| compound | space group | case | method | remark | surface energy σ [J/m^2] |
|---|---|---|---|---|---|
| monoclinic Bi₂Pd₂Ba | P2₁/m, No. 11 | (112̄)-oriented surface | r²SCAN | - | 0.6 |
| hexagonal Cu₄Hf₃Si₂ | P6̄2m, No. 189 | (213̄1)-oriented surface | r²SCAN | - | 2.2 |
| tetragonal SnGa₂CdAs₄ | I4̄2m, No. 121 | (103)-oriented surface | r2SCAN+rVV10 | - | 0.8 |
| orthorhombic CaBaSb₃ | Pnna, No. 52 | (210)-oriented surface | r2SCAN+rVV10 | perhaps lowered by a distortion | 0.5 |
| Be15NiO16 | P1 | (1-11) surface | r²SCAN | - | 1.4 |
| tetragonal CdCuF₄ | I4/mcm, No. 140 | (110)-oriented surface | r2SCAN+U+rVV10 | - | 0.9 |
| Y3Mg2Pd3 | Cmcm | (011) surface | r²SCAN | - | 1.1 |
| Mg16Sn8Ge8BiP31 | P1 | (02-3) surface | r²SCAN | - | 0.8 |
| AlB2-type ScB2 | P6/mmm | (10-11) surface | r²SCAN | - | 2.5 |
| monoclinic Sc₄Te₃S₂ | C2/m, No. 12 | (312̄)-oriented surface | r²SCAN | - | 0.4 |
| orthorhombic PdNd₂O₄ | Cmce, No. 64 | (111)-oriented surface | r²SCAN | - | 1.2 |
| NbRuB | Pmma | (101) surface | r²SCAN | - | 3.2 |
| tetragonal Na₁₅KRb₈Sb₈Se₃₂ | I4̄, No. 82 | (001)-oriented surface | r²SCAN | - | 0.3 |
| tetragonal InZnCu₁₄ | P4/mmm, No. 123 | (102)-oriented surface | r²SCAN | - | 1.5 |
| Gd2SiO5 | P21/c | (10-1) surface | r²SCAN | - | 0.9 |
| triclinic CaPt₇S₈O₃₂ | P1̄, No. 2 | (120)-oriented surface | r²SCAN | may be polar | 0.7 |